Calculated properties

pyrochlore Lu$_{2}$V$_{2}$O$_{7}$ (P = 6 GPa) was studied in PBEsol, where its volume equals 10.6 Å3/atom.